V_Si near the interface of SiO₂ on the 4H polytype of SiC, (11̄00) face, interface 1, 1.9 Å deep in SiC (4H polytype), site with C coordination number 4 | HISS (remark: one site in one model; the same calculation in HSE06 missed its lab check) | effective correlation energy U (charge -2): 0.59 eV | effective correlation energy U (charge -3): 0.69 eV
a-InGaZnO (In:Ga:Zn = 4:2:3), metal with a share of the trapped electrons at an O vacancy (charge 0) | HSE06 on r2SCAN geometries (remark: such values missed their lab check; a learned potential made the glass; some sites may ionize in a larger cell) | size of the quadrupole coupling C_Q of ⁷¹Ga (mean over 11 sites where that is Ga): 18.4 MHz | size of the quadrupole coupling C_Q of ⁷¹Ga (lowest of 11 sites where that is Ga): 10.3 MHz | size of the quadrupole coupling C_Q of ⁷¹Ga (highest of 11 sites where that is Ga): 27.1 MHz | scatter (1σ) of the size of the quadrupole coupling C_Q of ⁷¹Ga (over 11 sites where that is Ga): 6.2 MHz
splitting of surface-bound MoOBr₂ into surface-bound MoOBr and one bromine adatom on the molybdenum/silicon-terminated (110) face of tetragonal MoSi₂ | RPBE//rev-vdW-DF2 | activation barrier from the adsorbed reactant: 0.50 eV
HfO₄Zr (No. 7), W-Si pair (WHf–SiHf), polar orthorhombic phase, Hf and Zr in alternate (001) planes, charge -1, spin 3/2, about C1 symmetry, nucleus: O with 1 Zr at 2.09 Å, 1 W at 2.13 Å and 1 Hf at 2.14 Å, 2.13 Å from the atom with the most spin | HSE06 | principal ¹⁷O hyperfine value (smallest in size): -1.49 MHz | principal ¹⁷O hyperfine value (middle in size): 1.88 MHz | principal ¹⁷O hyperfine value (largest in size): 5.31 MHz | core-polarization part of the isotropic ¹⁷O hyperfine coupling: 1.29 MHz
3-atom gold cluster adsorbed on the α-cristobalite SiO₂(101) surface bearing 2.4 trimethylsiloxy and 2.4 OH groups per nm², non-reacted adsorption configuration | rev-vdW-DF2 (remark: the same calculation in r2SCAN+rVV10 missed its lab check; may include a change of the surface itself; an atom lies within the surface; the two forms lie at unlike depths, so it's no preference of shape; the flat form isn't level) | energy of the heaped or upright form less the flat-lying form: -0.18 eV
a-InGaZnO (In:Ga:Zn = 1:1:4), O atom (bonded to 1 In and 3 Zn; 3.07 Å from the defect) at an O vacancy with one H 3.0 Å away (charge -1; as H on metal; the missing O was bonded to 1 In and 2 Zn; the metals nearest to the vacant site are In at 1.5 Å, Zn at 1.7 Å, Zn at 2.6 Å, Ga at 3.1 Å and Zn at 3.1 Å) | HSE06 on r2SCAN geometries (remark: such values missed their lab check; a learned potential made the glass; metals trap two of the electrons, and in HSE06 such forms are almost never as stable as charge +1) | quadrupole coupling C_Q of ¹⁷O: 3.70 MHz
pristine (1̄11) facet of m-HfO₂, Si atom (in C3H9Si; bonded to 3 C, and to O of the surface) of reacted SiMe3F (split into C3H9Si (on O) and F (on Hf)), adsorbate coverage of 0.76 per nm² | r2SCAN ΔSCF on r2SCAN+rVV10 geometries (remark: not checked against measurements; other products may be lower) | core-level Si 2p3/2 binding-energy shift (relative to Si bonded to F and 3 C in gaseous SiMe3F): -0.96 eV | initial-state part of the Si 2p3/2 shift (relative to Si bonded to F and 3 C in gaseous SiMe3F): 0.37 eV | final-state (screening) part of the Si 2p3/2 shift (relative to Si bonded to F and 3 C in gaseous SiMe3F): -1.33 eV
wurtzite AlN (P63mc), Ca on Al's site next to Ga on Al's site, charge 0, spin 1/2, about C1 symmetry, nucleus: N with 2 Al at 1.90 to 1.93 Å, 1 Ga at 1.95 Å and 1 Ca at 2.22 Å, with the most spin | PBEsol on HSE06 geometries | isotropic ¹⁴N hyperfine coupling a: 15.9 MHz | axial ¹⁴N hyperfine coupling b (A∥ = a + 2b): 25.7 MHz | quadrupole coupling eQVzz/h of ¹⁴N: 2.86 MHz | net spin on the atom (in its Voronoi cell): 0.544 electrons
WSe₂ (2H polytype, P63/mmc) containing 5.0×10²⁰ Br atoms per cm³ on 1.56% of its Se lattice sites, bulk layered host at its undoped r2SCAN+rVV10 lattice constants, regularly spaced neutral dopants, without spin-orbit effects | r2SCAN on r2SCAN+rVV10 geometries (remark: not checked against measurements; one dopant per cell can't show mixed charge states) | number of free electrons per dopant: 1
zinc blende BP (No. 216), Zr-on-B substitution (ZrB) | HSE06 (remark: unreliable, as a larger cell changes the relaxation energy greatly; this method missed its lab check on levels) | relaxation energy (hole capture at charge 0): 0.58 eV
AlGaSb₂ (No. 115), Pd-on-Ga substitution (PdGa), ordered alloy | HSE06 (remark: a charge may not be stable; a further charge may be stable) | lowest stable charge: -2 e
anatase (O₂Ti), N-N pair (NO–NO), charge -1, spin 1/2, about C1 symmetry, nucleus: O with 3 Ti at 1.92 to 2.00 Å, 2.75 Å from the atom with the most spin | HSE06 (remark: this charge is never the stable one) | isotropic ¹⁷O hyperfine coupling a: -9.24 MHz | axial ¹⁷O hyperfine coupling b (A∥ = a + 2b): -5.80 MHz | quadrupole coupling eQVzz/h of ¹⁷O: -1.02 MHz | field-gradient asymmetry η: 0.65 | net spin on the atom (in its Voronoi cell): 0.034 electrons | net s spin on the atom (in its PAW sphere): 0.001 electrons